1. Br-doped cubic ZnS (F-43m) with 1.56% of the S sites substituted (4.0×10²⁰ cm⁻³), non-SOC calculation, ordered array of neutral impurities, host at its undoped r2SCAN lattice constants: r2SCAN meta-GGA (remark: not checked against measurements) electron–dopant scattering potential (rms matrix element × cell volume) for states 0.51 Å⁻¹ apart and 0.81 eV from the band edge 67 eV Å³
2. amorphous InGaZnO4 with 6.9 OH per nm², band of the rock of CH3 bonded to Si (the higher in wavenumber of 2 such; 2 modes per cell) at the reacting site after the step O-H* + O-SiMe2(NMe2)* → (O)2SiMe2* + HNMe2 (earlier: SiMe2(NMe2)2 binds at O-H and loses NMe2 as HNMe2), 1.2 nm² cell: rev-vdW-DF2 (remark: not checked against measurements; one small patch, and a learned potential made the glass; the product may have lower forms) out-of-plane IR intensity per cell 0.5 km/mol
3. silicon-doped Ga2O3 in the α (R-3c) phase (Si on 6.25% of Ga sites, 2.6×10²¹ Si atoms per cm³), non-SOC calculation, ordered array of neutral impurities, host at its undoped r2SCAN lattice constants: TASK on r2SCAN geometries (remark: the same calculation in HSE06 missed its lab check) m*e,opt of the undoped host in the RBA at matched carrier density 0.539 m0, unscreened plasma energy of the undoped host in the rigid-band approximation at the same electron concentration 2.57 eV
4. AlN (aluminum nitride), interstitial Ni atom, charge state +1, 1 unpaired electron, free-carrier scattering neglected, defect concentration 1 × 10²⁰ cm⁻³: HSE06 (partly with r2SCAN force constants) + T-matrix and Boltzmann transport (remark: the same calculation in r2SCAN missed its lab check on dopants that give free carriers; the defect's scattering is probably a little low; leaves out scattering by the defect's spin or reorientation) ⟨τph-def⁻¹⟩ at 2 THz 4.5 ns⁻¹, ⟨τph-def⁻¹⟩ at 3 THz 63 ns⁻¹, ⟨τph-def⁻¹⟩ at 4 THz 250 ns⁻¹, ⟨τph-def⁻¹⟩ at 6 THz 120 ns⁻¹, ⟨τph-def⁻¹⟩ at 8 THz 120 ns⁻¹, ⟨τph-def⁻¹⟩ at 12 THz 98 ns⁻¹
5. amorphous Ga2O3, Ga atom (with a share of the trapped electrons; neighbours O at 1.81, 1.92 and 1.95 Å; nearest metal Ga at 2.45 Å; 4.79 Å from the defect) at interstitial H (charge -1; as a hydroxyl; nearest metals Ga at 2.4 Å, Ga at 2.5 Å, Ga at 2.7 Å, Ga at 2.9 Å and Ga at 3.2 Å): HSE06 ΔSCF on r2SCAN geometries (remark: not checked against measurements; a learned potential made the glass; metals trap two of the electrons; includes a lasting rearrangement of the glass; without the cell's charged background, about 0.2 eV higher per unit of positive charge) Ga 2p core-level binding energy shift relative to the Ga average in the defect-free film -0.93 eV
6. CH3CH2I* → C2H5* + I* on Ir(111) precovered with 7.8 Cl/nm², in-plane cell area 1.03 nm²: rev-vdW-DF2 (remark: this method missed its lab check on clean surfaces' barriers; the barrier may be too high, as the path starts above the reactants' lowest state; the layer rearranges into a higher form than its reference, and a lower one may exist; the search may have missed a lower arrangement of the layer; a lower path, on which other bonds change too, may exist) barrier height from the adsorbed reactant to the transition state 1.65 eV, transition-state energy referenced to the vapor-phase reactant 1.19 eV, change in transition-state energy from the clean surface, with both energies relative to the gas 2.15 eV
7. amorphous indium-zinc oxide (1:5 In:Zn), Zn atom (bonded to 4 O; 2.54 Å from the defect) at an O vacancy holding two H (charge +2; as one H on metal and a hydroxyl; the missing O was bonded to 4 Zn; nearest metals Zn at 1.7 Å, Zn at 2.0 Å, Zn at 2.2 Å, Zn at 2.6 Å and In at 3.1 Å): r2SCAN meta-GGA (remark: such values missed their lab check; a learned potential made the glass; includes a lasting rearrangement of the glass; the sign means little, as η is near 1) ⁶⁷Zn quadrupole coupling constant (C_Q) -23.8 MHz, asymmetry parameter of the nuclear quadrupole interaction 0.93
8. amorphous InGaZnO_x (In/Ga/Zn molar ratio 1/3/2), In atom (bonded to 6 O at 2.17 to 2.32 Å), defect-free, melt-quenched sample 6: r2SCAN meta-GGA (remark: such values missed their lab check, which had only other elements; a learned potential made the glass) ¹¹⁵In C_Q -81 MHz, asymmetry parameter of the nuclear quadrupole interaction 0.39
9. Hf(NMe2)4 adsorbed on bare anatase TiO2(001), coverage 0.78 per nm², reacted: split into HfC6H18N3 (on O and Ti) and C2H6N (on Ti), 1 Hf-N bond opened: RPBE-D3//r2SCAN+rVV10 (remark: not checked against measurements; the real surface's reconstruction is left out; the surface is metastable, as it has a lower form; other products may be lower) ΔE_ads, reactive, from the gas phase (exothermic < 0) -4.44 eV
10. TiAl3 (titanium trialuminide) (I4/mmm, No. 139), V_Al–Ar complex, energetically preferred site on the aluminum sublattice, argon adjacent to 4 Ti and 8 Al: r2SCAN meta-GGA (remark: rough, from a coarse k-mesh) V_rel 9.0 Å3
11. amorphous indium-gallium oxide (3:1 In:Ga), In atom (with a share of the trapped electrons; neighbours O at 2.19, 2.24, 2.27, 2.58 and 2.64 Å; nearest metal In at 3.08 Å; 1.48 Å from the defect) at an O vacancy (charge 0; the missing O was bonded to 3 In and 1 Ga; nearest metals In at 1.5 Å, In at 2.4 Å, Ga at 2.5 Å, In at 2.6 Å and In at 2.8 Å): r2SCAN meta-GGA (remark: a learned potential made the glass; it may ionize in a larger cell; includes a lasting rearrangement of the glass) Δns in the atomic sphere relative to the same atom without the defect 0.19
12. OH/H-terminated Si(100)-(2×1) (one of each per dimer, all OH on the same side of the dimer row), C atom (in a molecule with no bond to the surface; bonded to H and 2 N; C-N 1.32 to 1.34 Å) of intact adsorbed 1,2,4-triazole, adsorbed at a surface density of 0.85 × 10¹⁴ per cm²: r2SCAN ΔSCF on r2SCAN+rVV10 geometries (remark: not checked against measurements; the surface is metastable, as it has a lower form) core-level C 1s binding-energy shift (relative to C bonded to H and 2 N in gaseous triazole, 1.32 and 1.34 Å from its heavy neighbours) -1.33 eV, initial-state part of the C 1s shift (relative to C bonded to H and 2 N in gaseous triazole, 1.32 and 1.34 Å from its heavy neighbours) 0.00 eV, final-state (screening) part of the C 1s shift (relative to C bonded to H and 2 N in gaseous triazole, 1.32 and 1.34 Å from its heavy neighbours) -1.33 eV
13. interstitial H in amorphous In-Ga-O with an In/Ga atomic ratio of 2/1, simulation cell of 180 atoms, sample ID 3: DD-PBE0 + transition-state theory with r2SCAN prefactors (remark: a learned potential made the glass; the activation energy is too high, to judge by measurements) activation energy of the defect's diffusivity at charge +1, 100 to 400 °C 1.28 eV, log10 of the Arrhenius prefactor of the diffusivity in cm²/s for charge +1 between 100 and 400 °C -1.4
14. MoO2Cl2 on a c(2×2)-Cl/Cu(100) surface with half a monolayer of Cl in the fourfold hollows, coverage 0.99 × 10¹⁴ cm⁻², molecular state: r2SCAN+rVV10 (remark: not checked against measurements) adsorption energy E_ads (negative = exothermic) -0.43 eV
15. wurtzite-type ZnO with lithium substituted on 4.17% and aluminum on 4.17% of the cation sites, stress-free, Zn44Li2Al2O48 SQS supercell, one configuration: HSE06 on r2SCAN+rVV10 geometries (remark: this method missed its lab check) theoretical bandgap (counting any defect levels) 2.6 eV
16. the gas-phase protolysis Ni(CH2CHCH2)2 + HBr → Ni(CH2CHCH2)Br + CH3CHCH2: r2SCAN-D4//ωB97X-D3(BJ) (remark: the same calculation in ωB97M-V missed its lab check on transition metals' reaction enthalpies) ΔH_rxn at 298 K -23.8 kJ/mol
17. monoclinic HfO2(010) slab contacted on both sides by TiN(001), with a surplus of 7.5 O atoms nm⁻², Hf atom (bonded to 6 O at 2.06 to 2.19 Å; 2.5 Å from the defect's centre; 3.0 Å into the monoclinic HfO2(010) from the electrode's outer plane) at C on O's site (1.0 Å outside the electrode's outer plane) in a stack: LAK ΔSCF on r2SCAN geometries (remark: atoms' shifts narrowly missed their lab check; one small model of the interface; includes a wider rearrangement of the stack; atoms move off their sites; the frozen core made Hf's shifts 21% too large in test molecules) change in the same atom's Hf 4f binding energy on introducing the defect 0.04 eV
18. β-silicon nitride, vacancy–H complex (v_N–H_i), at the N site with 3 Si neighbors (average distance 1.73 Å), spin moment 1 μB in the +1 charge state and 0 μB in the 0 charge state, with the 0 charge state in a metastable structure: HISS (remark: one charge is never the lowest (negative U); a lower electronic state was found; such barriers missed their lab check, and real ones can be far lower) classical electron-capture energy barrier from the crossing of the configuration-coordinate curves, initial charge +1 1.53 eV, electron capture barrier from Marcus theory (initial charge state +1) 1.13 eV, height of the crossing point above the initial-state minimum in the configuration coordinate diagram, hole capture at q = 0 0.15 eV, non-radiative hole-capture barrier by Marcus theory, starting from charge state 0 0.08 eV
19. gas-phase dissociative electron attachment e⁻ + YCl2(NHtBu) → YCl(NHtBu) + Cl⁻: ωB97M-V//ωB97X-D3(BJ) (remark: not checked against measurements) thermochemical threshold at 0 K 1.87 eV
20. A-type lanthana, substitutional C impurity at the La site, charge +1, at a 4-fold site of O, 4-fold site of O and a 4-fold site of O, C1 symmetry, local vibrational mode: the 2nd highest of 6: r2SCAN meta-GGA (remark: the structure may be metastable in r2SCAN) KE(defect C)/KE(mode) 0.75, squared amplitude of the normalised mass-weighted eigenvector on one O atom at a distance of 1.31 Å from the defect C 0.14, fraction of the mode's kinetic energy on an O atom 1.30 Å from the defect's C (larger fraction of 2 such atoms) 0.07, fractional contribution to the mode's kinetic energy from the smaller contributor of 2 oxygen atoms 1.30 Å from the defect's carbon 0.04, angle between the c axis and the displacement of the defect C atom 89 °
21. SnO2(110) (rutile, P4_2/mnm, clean surface), etch step CHF3(g) → CF2 (near the surface, with no covalent bond to it) + F (on 1 Sn) + H (on 1 O) (CHF3 breaking its C-F bond), simulation cell of 1.29 nm²: r2SCAN+rVV10 (remark: other bonds change too; sensitive to the slab's thickness) theoretical energy gap Eg of the thin slab with its surface states at the transition state 1.47 eV
22. aqueous-phase scission of the silicon–nitrogen bond in SiF3-NHBH2 (a molecular model for SiBN) by the F⁻ ion, associative attack at 1 molar etchant, with 3 more water molecules included explicitly: ωB97M-V/C-PCM//B3LYP-D4 (remark: this method missed its lab check; ωB97M-V's Si-N barriers are far below those from measured etch rates) ΔG‡ at 25 °C (maximum rise in G from the reactants or any prior minimum) 78.1 kJ/mol, common logarithm of the transition-state theory (TST) rate per bond per second in 1 molar etchant at 25 °C -0.9
23. Sb ad-cluster of 4 atoms on Rh(111), most stable cluster geometry obtained, surface reaction not included: GGA-PBEsol (remark: the same calculation in r2SCAN+rVV10 missed its lab check) binding energy per atom relative to isolated adatoms (positive = bound) -0.03 eV, energy to remove one atom from the cluster as an isolated adatom -0.12 eV, average energy per atom needed to remove all atoms of the cluster from the surface to vacuum as free atoms 4.97 eV, splitting energy into 2-atom + 2-atom adsorbed clusters -0.17 eV
24. gas-phase addition of NH3 to W((CH3)3CN)2(N(CH3)2)2 giving W((CH3)3CNH)((CH3)3CN)(N(CH3)2)2(NH2): transition-state theory with Eckart tunneling on ωB97M-V//ωB97X-D3(BJ) (remark: not checked against measurements; may be far slower at low pressure) log10 of the high-pressure-limit rate constant (cm³ molecule⁻¹ s⁻¹) at 100 °C -26.6, log10 of the high-pressure-limit rate constant (cm³ molecule⁻¹ s⁻¹) at 200 °C -24.2, log10 of the high-pressure-limit rate constant (cm³ molecule⁻¹ s⁻¹) at 300 °C -22.5, log10 of the high-pressure-limit rate constant (cm³ molecule⁻¹ s⁻¹) at 400 °C -21.3